Simulation summary

At the r²SCAN level, Al6N5As (space group R3) shows a Hill shear modulus of 99.62 GPa, a Young's modulus E in the Hill approximation of 249.8 GPa, an elastic stiffness constant C11 of 322.1 GPa, an elastic stiffness constant C12 of 116.7 GPa and an elastic stiffness constant C13 of 84.74 GPa.

According to MACE-MPA-0 (machine-learned potential), La2TbAg (space group P4/mmm) has a Hill shear modulus of 15.10 GPa, a Young's modulus E in the Hill approximation of 39.81 GPa, a total energy with respect to the I4/mmm structure of 30.19 meV atom⁻¹, a ν_VRH of 0.318, a polycrystalline longitudinal sound velocity of 2.814 km s⁻¹ and an isotropic aggregate VS of 1.453 km s⁻¹.

At the PET-OMat-S (machine-learned potential) level, MnNi5 (space group Cmmm) shows a Hill shear modulus of 88.60 GPa, a Young's modulus E in the Hill approximation of 227.4 GPa, a ν_VRH of 0.283, a polycrystalline longitudinal sound velocity of 5.811 km s⁻¹, an isotropic aggregate VS of 3.194 km s⁻¹ and a Debye temperature derived from elastic moduli of 475.1 K.

According to SevenNet-0 (machine-learned potential), Cu2HgPbSeTe3 (space group Cm) has a Hill shear modulus of 6.96 GPa, a Young's modulus E in the Hill approximation of 19.69 GPa, a ν_VRH of 0.415, a polycrystalline longitudinal sound velocity of 2.693 km s⁻¹, an isotropic aggregate VS of 1.026 km s⁻¹ and a Debye temperature derived from elastic moduli of 109.9 K.

At the r²SCAN level, ZrV2N (space group P4/nmm) shows a Hill shear modulus of 46.29 GPa, a Young's modulus E in the Hill approximation of 129.7 GPa and a ν_VRH of 0.400.

According to SevenNet-0 (machine-learned potential), Ag2Ge4O9 (space group Pca21) has a Hill shear modulus of 23.09 GPa, a Young's modulus E in the Hill approximation of 58.19 GPa, a ν_VRH of 0.260, a polycrystalline longitudinal sound velocity of 3.577 km s⁻¹, an isotropic aggregate VS of 2.037 km s⁻¹ and a Debye temperature derived from elastic moduli of 287.1 K.

At the PET-MAD-S 1.6 (machine-learned potential) level, Li2Pb2Se3 (space group C2/m) (on the lattice of Li2Sn2Se3) shows a Hill shear modulus of 17.11 GPa, a Young's modulus E in the Hill approximation of 43.03 GPa, a ν_VRH of 0.257, a polycrystalline longitudinal sound velocity of 2.866 km s⁻¹, an isotropic aggregate VS of 1.638 km s⁻¹ and a Debye temperature derived from elastic moduli of 186.0 K.

According to PET-OMat-S (machine-learned potential), Cu3Te6BrCl2 (space group P1) has a Hill shear modulus of 8.87 GPa, a Young's modulus E in the Hill approximation of 23.08 GPa, a ν_VRH of 0.302, a polycrystalline longitudinal sound velocity of 2.368 km s⁻¹, an isotropic aggregate VS of 1.261 km s⁻¹ and a Debye temperature derived from elastic moduli of 139.0 K.

At the PBEsol level, AgAlSiO4 (space group I-4) shows a Hill shear modulus of 32.02 GPa, a Young's modulus E in the Hill approximation of 85.50 GPa, an elastic stiffness constant C11 of 128.4 GPa, an elastic stiffness constant C12 of 53.82 GPa and an elastic stiffness constant C13 of 74.42 GPa.

According to SevenNet-l3i5 (machine-learned potential), CoFe3PdNi3 (space group Imm2) has a Hill shear modulus of 54.23 GPa, a Young's modulus E in the Hill approximation of 147.2 GPa, a ν_VRH of 0.357, a polycrystalline longitudinal sound velocity of 5.259 km s⁻¹, an isotropic aggregate VS of 2.477 km s⁻¹ and a Debye temperature derived from elastic moduli of 363.0 K.

At the SevenNet-l3i5 (machine-learned potential) level, MnPtPd2 (space group P4/mmm) shows a Hill shear modulus of 67.58 GPa, a Young's modulus E in the Hill approximation of 178.8 GPa, an elastic stiffness constant C11 of 212.6 GPa, an elastic stiffness constant C12 of 128.3 GPa, an elastic stiffness constant C13 of 145.1 GPa and an elastic stiffness constant C33 of 263.7 GPa.

According to MACE-MPA-0 (machine-learned potential), AgZnNbO4 (space group C2) (atomic ordering with C2 symmetry) has a Hill shear modulus of 31.58 GPa, a Young's modulus E in the Hill approximation of 83.56 GPa, a highest Gamma-point phonon wavenumber of the calculated cell of 772.2 cm⁻¹, an energy relative to the ordered I-4 structure of 24.44 meV atom⁻¹, a ν_VRH of 0.323 and a polycrystalline longitudinal sound velocity of 4.564 km s⁻¹.